| Crystal | Space group | System | Method | Result |
|---|---|---|---|---|
| rock-salt SnTe | - | neutral V_Te defect, Te-rich case, periodic cell with 32 atoms | SevenNet-0 (machine-learned potential) | formation energy 1.5 eV |
| HfZr2N3 | P-3m1 | - | DFT-PBEsol | lattice constant a 3.202 Å; lattice constant c 7.872 Å |
| NbMnSi | P-62m | - | WC | density of states within about 0.4 eV of the Fermi level 0.739 states/eV per atom; spin polarisation near the Fermi level 19.81 %; largest spin moment on one atom 0.665 μB |
| TiWAl6 | C2/m, no. 12 | - | AM05 | density of states within about 0.4 eV of the Fermi level 0.305 states/eV per atom |